Zr6AgP2 [P-62m]; PET-OMat-S (machine-learned potential); lowest Γ-point phonon frequency excluding acoustic modes (imaginary reported as negative) 79.73 cm-1
Pt5SnP [P4/mmm]; r²SCAN (remark: without LO-TO splitting); ω_max(Γ) 346 cm-1
AgZr3 [I4/mmm]; MS-B86bl; theoretical band gap 0.00 eV
CaLaCu2As2 [P-3m1]; WC (remark: doubtful: it includes the strain energy of another functional's geometry); E_form -0.87 eV/atom